Crystal & Symmetry & Method & Remark & Formation energy from the elements [eV/atom] \\
\hline
HfZr3Si4 (hafnium zirconium silicide) & Pmma, orthorhombic & PBE & doubtful: it includes the strain energy of another functional's geometry & -0.53 \\
MnPbCl6 (manganese lead chloride) & R3, rhombohedral & MACE-MPA-0 (machine-learned potential) & doubtful: it includes the strain energy of another functional's geometry & -1.09 \\